Simulation summary

1. Ne + V system (two neutral atoms in free space), spin-polarized (unrestricted), lowest state found: scalar-relativistic CCSD(T) (remark: unlike r2SCAN's) 2M_S at R = 1.3 Å 3, 2M_S at R = 1.4 Å 3, 2M_S at R = 1.5 Å 3, 2M_S at R = 1.6 Å 3, 2M_S at R = 1.8 Å 3, 2M_S at R = 2 Å 3
2. amorphous InGaZnO<sub>4</sub> with a low mass density of 5.24 g cm⁻³, O atom (bonded to 1 In, 1 Ga and 1 Zn at 1.87 to 2.04 Å), quenched, defect-free, sample ID 3: DFT (r2SCAN) (remark: such values missed their lab check; a learned potential made the glass) ¹⁷O QCC (C_Q) 5.27 MHz, asymmetry parameter η of the electric field gradient tensor 0.40
3. monoclinic ZrO2 (P21/c), Cu on Zr's site: DFT (r2SCAN) (remark: the spin is unsure) local magnetic moment on the Cu atom in charge state -2, within its PAW sphere 0.65 Bohr magnetons
4. C1 Si1 (P6<sub>3</sub>mc), lead substituting for silicon at a double Shockley-type stacking fault on (0001), (6,2) in Zhdanov notation,, 4H crystal, Zhdanov numbers ordered toward the Si face, Q = 0, vs. the same defect on a hexagonal bulk site: r2SCAN (VASP) (remark: not checked against measurements) site energy at 0.9 Å from the fault center toward the anion face (cubic stacking) 0.046 eV, E<sub>seg</sub> (cubic stacking, 1.6 Å from the fault midplane toward the cation face) 0.045 eV, site energy at 3.5 Å from the fault center toward the anion face (cubic stacking) 0.048 eV, E<sub>seg</sub> (cubic stacking, 4.1 Å from the fault midplane toward the cation face) 0.053 eV, E<sub>seg</sub> (cubic stacking, 14.2 Å from the fault midplane toward the cation face) 0.092 eV